NiCo<sub>7</sub> (Fm-3m); DFT-r2SCAN; imaginary part of the interband dielectric function at 3 eV 19; imaginary part of the interband dielectric function at 5 eV 3.9